DFT results

1. orthorhombic AlNbTe₄ in I222, +4.5% shear, axes [010] and [001]: rev-vdW-DF2 ⟨dNN⟩ 2.638 angstrom, minimum first-shell coordination distance d_min of Nb 2.632 angstrom, distance from Nb to its farthest first-shell neighbor 2.637 angstrom
2. BiSbSe2Te in R3m, +2.4% biaxial strain in the (0001) plane, other dimensions held: PBE+D3(BJ) ⟨dNN⟩ 2.936 angstrom, minimum first-shell coordination distance d_min of Sb 2.853 angstrom, distance from Sb to its farthest first-shell neighbor 3.174 angstrom
3. HfTi2Nb2N5 in R-3m, +2.4% uniaxial strain along [11-20], other dimensions held: DFT (PBEsol) ⟨dNN⟩ 2.149 angstrom, minimum first-shell coordination distance d_min of Hf 2.205 angstrom, distance from Hf to its farthest first-shell neighbor 2.228 angstrom
4. rhombohedral TaZrSi₂ in R-3m, +2% (0001) biaxial strain, out-of-plane dimension fixed: DFT (PBEsol) ⟨dNN⟩ 2.618 angstrom, minimum first-shell coordination distance d_min of Zr 2.695 angstrom, distance from Zr to its farthest first-shell neighbor 2.695 angstrom
5. hexagonal NaMo₃Se₃ in P6₃/m, -1.5% (11-20) biaxial strain, out-of-plane dimension fixed: DFT (PBE) ⟨dNN⟩ 2.722 angstrom, minimum first-shell coordination distance d_min of Na 3.220 angstrom, distance from Na to its farthest first-shell neighbor 3.636 angstrom
6. cubic YGa₃ in Pm-3m, using the YAl₃ cell parameters: DFT (PBE) ⟨dNN⟩ 3.012 angstrom, mean distance between the gallium site and the 12 closest atoms 3.012 angstrom
7. hexagonal BaPtAl in P-6m2, using the BaPtSb cell parameters: DFT (PBEsol) ⟨dNN⟩ 2.940 angstrom, mean distance between the aluminum site and the 3 closest atoms 2.620 angstrom
8. orthorhombic ordered Cd₀.₈Hg₀.₂Te in Imm2, +1.5% strain along the [100] axis, no transverse cell relaxation: r2SCAN meta-GGA ⟨dNN⟩ 2.851 angstrom, minimum first-shell coordination distance d_min of Cd 2.849 angstrom, distance from Cd to its farthest first-shell neighbor 2.858 angstrom
9. trigonal InGaSeTe in P3m1, +1.8% shear, axes [11-20] and [1-100]: PBE+D3(BJ) ⟨dNN⟩ 2.633 angstrom, minimum first-shell coordination distance d_min of Ga 2.455 angstrom, distance from Ga to its farthest first-shell neighbor 2.682 angstrom
10. trigonal ordered Sn₀.₅Ge₀.₂₅Si₀.₂₅ in P3m1, +1.5% (0001) biaxial strain, out-of-plane dimension fixed: DFT (PBE) ⟨dNN⟩ 2.671 angstrom, minimum first-shell coordination distance d_min of Sn 2.657 angstrom, distance from Sn to its farthest first-shell neighbor 2.711 angstrom
11. palladium ditelluride, freestanding sheet, +2% in-plane biaxial strain: r2SCAN meta-GGA ⟨dNN⟩ 2.624 angstrom, thickness t measured between outermost atomic centres 1.574 angstrom, minimum first-shell coordination distance d_min of Te 2.624 angstrom, distance from Te to its farthest first-shell neighbor 2.797 angstrom
12. monoclinic Ga₆Se₇ in P2₁/m, +1.5% (001) biaxial strain, out-of-plane dimension fixed: DFT (PBEsol) ⟨dNN⟩ 2.555 angstrom, minimum first-shell coordination distance d_min of Se 2.470 angstrom, distance from Se to its farthest first-shell neighbor 2.815 angstrom